* gaseous TeHBr⁺, doublet, cation of: bromohydridotellurium: ωB97X-D3(BJ) Te partial atomic charge (Hirshfeld) 0.72 e, H partial atomic charge (Hirshfeld) 0.08 e, Br partial atomic charge (Hirshfeld) 0.19 e, Hirshfeld spin density on Te 0.79, Hirshfeld spin density on H 0.01, Hirshfeld spin density on Br 0.20
* beta-N4Si3, nitrogen-site vacancy, in its lowest form at each charge: HSE06 (remark: not checked against measurements) relaxation volume (charge state +1, electron reservoir at the VBM) -2.9 Å3, ΔV_rel (q = +1, EF = EC) -0.7 Å3, strain derivative of the defect formation energy, dE_f/dε, for biaxial tension in the (001) plane, q = +1, EF at the VBM 84 meV/%, linear coefficient of E_f(ε) for uniaxial stress in the [100] direction, ε > 0 in tension, charge state +1, εF at the VBM 24 meV/%
* 4H-SiC in P63mc, Mg on Si's site, 4H polytype, charge -1, spin 1/2, on the quasi-cubic site of Si, about Cs symmetry, nucleus: C with 4 Si at 1.88 to 1.89 Å, 2.97 Å from the atom with the most spin, mean of 2 alike: DD-PBE0 on HSE06 geometries ¹³C isotropic hyperfine parameter a_iso 2.25 MHz, dipolar ¹³C hyperfine coupling constant T (A∥ = a_iso + 2T) 1.69 MHz, Voronoi spin population of the atom 0.013 electrons
* S vacancy near the interface of amorphous HfO2 on monolayer WS2, 1.5 Å into the monolayer WS2 from interface 1, total charge +1, reaction: H in the S vacancy → the vacancy + H on a nearby anion: HISS + transition-state theory with a kT/h prefactor (remark: one path at one site in one model; not checked against measurements) lg(kf/s⁻¹), ZPE-corrected, at 125 °C -9.7, lg(kf/s⁻¹), ZPE-corrected, at 400 °C -0.2, zero-point-corrected log10 of the reverse reaction rate in s⁻¹ at 125 °C -25.7, zero-point-corrected log10 of the reverse reaction rate in s⁻¹ at 400 °C -9.7
* PtO(acac)(ad) → Pt(acac)(ad) + O(ad) on platinum (111), acac: acetylacetonate: harmonic transition-state theory on rev-vdW-DF2 (remark: this method missed its lab check on barriers) log10(kf/s⁻¹) at 200 °C 6.9, log10(kf/s⁻¹) at 300 °C 8.1, log10(kf/s⁻¹) at 400 °C 9.0, log10 of the reverse reaction rate per site in s⁻¹ at unit coverages and 300 °C 6.8
* ZnO (space group P63mc) doped with 2.6×10²¹ cm⁻³ B (6.25% of the Zn sublattice), periodic array of neutral dopants, at the undoped r2SCAN lattice, no spin-orbit coupling: LAK on r2SCAN geometries (remark: not checked against measurements) number of delocalised electrons contributed per dopant 1
* single Zr adatom on 1L-MoS2: HSE06+D3(BJ)//r2SCAN+rVV10 (remark: the same calculation in r2SCAN+rVV10 missed its lab check on metal adatoms; the adatom is metastable, as it's lower once it enters or rearranges the surface) atomic adsorption energy with respect to the isolated atom (negative means binding) -3.278 eV
* amorphous Ta2O5 with 4.7 OH per nm², reaction Si(nPr)(OMe)3 → Si(nPr)(OMe)2* + OMe* (Si(nPr)(OMe)3 = trimethoxy(propyl)silane), 1.27 nm² cell: r2SCAN+rVV10 (remark: one patch of a glass that a learned potential made; the slab has a lower form) Si–O separation at the saddle point for the bond that forms 1.79 angstrom, O–Ta separation at the saddle point for the bond that forms 2.04 angstrom, Si–O separation at the saddle point for the bond that breaks 1.99 angstrom, minimum possible magnitude of the transition state's imaginary frequency 35 cm^-1
* wurtzite GaN with Li on 12.5% of the cation sites and Zr on 25% of the cation sites, stress-free, one quasi-random Ga30Zr12Li6N48 cell: r2SCAN+rVV10 theoretical density 5.499 g cm⁻³, effective frequency of polar phonons polarized perpendicular to c 519 cm^-1, effective IR-active phonon frequency for E ∥ c 372 cm^-1
* CNH on the (110) surface of tungsten: rev-vdW-DF2 minimum adsorbate–surface C–W distance 2.01 angstrom, minimum adsorbate–surface N–W distance 2.20 angstrom, adsorbate C–N bond length 1.40 angstrom, adsorbate N–H bond length 1.03 angstrom
* NZr in Fm-3m, in shear on (001) along [110], other stresses relaxed: r2SCAN (remark: this method missed its lab check) τ_ideal (true shear stress, first peak) 29.6 GPa, theoretical shear strength normalised by the shear modulus 0.234
* clean (11-20) GaN, reaction N2H4(g) → N2H3* + H* (dissociative adsorption; N2H3 goes to the Ga atom and H to the N atom) at two bonded surface atoms (bare Ga and bare N), 1.14 nm² cell: r2SCAN+rVV10 d(N–Ga) of the new bond in the product 1.95 angstrom, d(H–N) of the new bond in the product 1.02 angstrom
* initially bare α-quartz SiO2(0001), closed by siloxane bridges, after adsorbing 7.0 HCl per nm², removal of one surface atom as SiCl4(g), 1.44 nm² cell: HSE06//r2SCAN+rVV10 (remark: not checked against measurements; a rebuilt layer, which a real surface needn't reach; an upper bound) minimum removal energy over the sites sampled, any ligands coming from the surface 2.24 eV
* Si-Ti co-doped m-ZrO2 (P21/c), 6.25 cat% Si and 6.25 cat% Ti, stress-free, one quasi-random Zr28Si2Ti2O64 cell: r2SCAN+rVV10 (remark: the monoclinic phase is strongly distorted) effective coordination number of silicon 4.4, mean bond length at Si sites 1.718 angstrom, effective coordination number of zirconium 6.4, mean bond length at Zr sites 2.127 angstrom, effective coordination number of titanium 5.3, mean bond length at Ti sites 1.950 angstrom
* amorphous 5:1:3 indium-gallium-zinc oxide, O atom (neighbours Ga at 1.82 Å (which has 4 O), In at 2.08 Å (5 O), In at 2.18 Å (6 O)), defect-free, quenched sample 3, 1 eV broadening, energy scale calibrated to ZnO's measured peak: r2SCAN with half a core hole (remark: such values missed their lab check; a learned potential made the glass) O K-edge XANES onset energy at σ = 0.25 Mb 531.55 eV, O K-edge XAS intensity-weighted average energy (IWAE, 528–548 eV) 538.92 eV, oxygen K-edge absorption peak energy (1st of 5 peaks) 533.7 eV, hν at the 2nd of 5 O K-edge absorption maxima 537.3 eV, energy of the 3rd of 5 peaks in the O K-edge XAS spectrum 539.1 eV, 4th peak energy in O K-XANES (of 5 peaks) 541.2 eV
* amorphous InGaZnO4 generated with a cooling rate of 3 K/ps, Zn atom (with a share of the trapped electrons; neighbours O at 1.97, 2.04 and 2.12 Å; nearest metal Ga at 2.55 Å; 1.8 Å from the defect) at an O vacancy (charge 0; the missing O was bonded to 2 Ga and 2 Zn; nearest metals Ga at 1.5 Å, Zn at 1.8 Å, Zn at 1.9 Å, Ga at 2.4 Å and Zn at 3.5 Å): HSE06 on r2SCAN geometries (remark: such values missed their lab check; a learned potential made the glass) ⁶⁷Zn NQCC (C_Q) 21.4 MHz, asymmetry parameter of the nuclear quadrupole interaction 0.65
* Ru in P63/mmc, free-standing 0.95 nm thick (11-20) film, 7 atomic layers, 300 K, current along [0001]: PBEsol on rescaled r2SCAN geometries (remark: not checked against measurements; functionals differ widely on its moments) ballistic conductance normalised to width 15.5 G₀/nm, ballistic conductance normalised to cross-sectional area 1.27 ×10¹⁵ S/m², ratio of ballistic conductance per cross-sectional area to that of the bulk 0.752, (σ/τ)/(σ/τ)_bulk at equal constant τ 0.364, relative contribution of the majority spin channel to the total ballistic conductance 50 %
* adsorbed H atom on the Cu(110) surface, 1.8 H atoms/nm², most stable site: rev-vdW-DF2 vibrational wavenumber of H in the frozen host (lowest of its three modes) 564 cm^-1, H vib. freq. (fixed host, 2nd highest of 3 modes) 921 cm^-1, H vibrational frequency (highest of three modes, frozen lattice) 1044 cm^-1
* HfO2-covered, gallium-terminated GaAs(001), O atom (bonded to 2 Hf at 1.90 to 1.98 Å with an angle of 146°; 2.2 Å into the amorphous HfO2 from the interface) in a stack: PBEsol ΔSCF on HSE06 geometries (remark: atoms' shifts narrowly missed their lab check; one small model of the interface) O 1s binding energy shift relative to the average inside the amorphous HfO2 -0.39 eV, O 1s binding energy shift without final-state screening, measured from the average line inside the amorphous HfO2 -0.31 eV, final-state part of the O 1s CLS (vs. a-HfO2 interior mean) -0.08 eV
* [LaCl(OH)(H2O)7]+ in aqueous media, capped square antiprismatic, singlet: B3LYP-D4/C-PCM with no outer waters largest harmonic vibrational wave number ν̃ 3840 cm^-1
* gaseous PO(OMe), name: methoxooxophosphorus: ωB97M-V without VV10//ωB97X-D3(BJ) molecular dipole moment 2.34 D
* a-MoO3 with 4.1 OH/nm² (Mo native oxide model), reaction O-H* + Ru(C6H6)(chd) → O-Ru(C6H6)(chd·H)* (Ru(C6H6)(chd) = (benzene)(1,3-cyclohexadiene)ruthenium), 1.46 nm² cell: r2SCAN+rVV10 (remark: this method missed its lab check on barriers; a lower path may exist; from a constrained structure, not a true saddle; its electronic state is in doubt; one patch of a glass that a learned potential made) ΔE‡ (from the adsorbed state) 1.73 eV, ΔE‡ relative to the separated reactants -0.12 eV
* formation of the F⁺ fragment ion from gaseous BH2F⁺ by neutral loss of BH2: ωB97M-V//ωB97X-D3(BJ) (remark: not checked against measurements) dissociation energy D_0 12.91 eV
* the gas-phase reaction AlH2(OEt) → AlH3 + MeCHO: CCSD(T)//PBE0-D3(BJ) (remark: not checked against measurements; the saddle lies below the separated products) one-step enthalpic barrier at 298 K 155.1 kJ/mol
* reaction Mo(N(CH3)2)4* + H* → Mo(N(CH3)2)3* + HN(CH3)2* on Mo(110) precovered with 11.4 H per nm², 1.75 nm² cell: rev-vdW-DF2 (remark: this method missed its lab check on clean surfaces' barriers; the clean surface's cell may differ in width) change in apparent activation energy relative to the clean surface, both measured from the gas phase 1.08 eV
* oxygen-vacancy–fluorine complex near the interface of an amorphous HfO2 film on amorphous InGaZnO4, 0.0 Å into the amorphous HfO2 from interface 1: HSE06 (remark: one site in one model; includes a wider rearrangement of the stack; a lower structure may be missing; not checked against measurements) passivation reaction energy at the midgap Fermi level of amorphous InGaZnO4, chemical potential set by F2 molecules (negative if exothermic) -2.30 eV, energy change on passivation from HF, evolving 1/2 H2, with the Fermi level at midgap of amorphous InGaZnO4 (exothermic < 0) 0.60 eV
* H atom transfer from adsorbed CH3C(CH)CH2 to the Si-terminated Mo3Si(110) surface, leaving CH3C(CH)CH*: harmonic transition-state theory on r2SCAN+rVV10//rev-vdW-DF2 (remark: the same calculation in rev-vdW-DF2 missed its lab check on barriers) log10(kf/s⁻¹) at 200 °C 8.2, log10(kf/s⁻¹) at 300 °C 9.2, log10(kf/s⁻¹) at 400 °C 9.9, log10 of the reverse reaction rate per site in s⁻¹ at unit coverages and 300 °C 8.2
* AgTi2 in I4/mmm, r2SCAN structure: r2SCAN + spin-orbit coupling ρλ along the a axis at constant λ 17.8 ×10⁻¹⁶ Ω m², (ρ₀λ)_c, constant mean free path 10.8 ×10⁻¹⁶ Ω m², resistivity × mean free path (constant MFP, based on direction-averaged conductivity) 14.6 ×10⁻¹⁶ Ω m²
* I atom transfer from adsorbed AlH(CH3)I to the Al-terminated Al3Ti(110) surface, leaving AlH(CH3)*: optB88-vdW//rev-vdW-DF2 (remark: the same calculation in rev-vdW-DF2 missed its lab check; the top lies below the separated reactants or products) energy barrier for the surface reaction from the adsorbed initial state 0.07 eV, Ea,app (from the gas-phase reactant) -1.82 eV
* AsGa, vacancy–nitrogen defect pair (V_As–N_As), in its lowest form at each charge: HSE06 (remark: a charge isn't stable at this strain) formation energy relative to the unstrained crystal at -2% biaxial strain in the (001) plane, most stable orientation, defect charge +3, Fermi energy at the valence band edge 87 meV, change in defect formation energy at -1% strain under uniaxial stress along [110] for charge state +3, most favorable orientation, Fermi level at the VBM 144 meV
* C(ads) on RhAl(110), Al/Rh-terminated: rev-vdW-DF2 net QTAIM charge on the adsorbate -1.64 e, work function change upon adsorption at one adsorbate per 1.01 nm² -0.01 eV, ω_max of the adsorbate (harmonic) 793 cm^-1
* fifth intermediate in the aqueous cleavage of the Si-N bond of Si(NH2)3-NHSiH3 (a cluster model of silicon nitride) by water (helped by H3PO4), 3 further explicit waters, etchant at 1 mol/L, associative path; at this point: adduct: B3LYP-D4/C-PCM Si(central)–N(leaving) bond length 1.994 angstrom, silicon–oxygen distance in the new bond 1.677 angstrom, entering group–reaction centre–leaving group bond angle 91 °